Simulation summary

Task: estimate the vdW-DF3-opt1 result for a neutral interstitial O atom (Oᵢ) in hexagonal Ti₅Ge₃N in P6₃/mcm, no. 193 (periodic cell with 36 atoms).
Answer: DOS within ~0.4 eV of E_F 0.530 states/eV per atom

Task: estimate the MS-PBEl result for cubic UNi₄Zn in F4̄3m, no. 216.
Answer: DOS within ~0.4 eV of E_F 1.409 states/eV per atom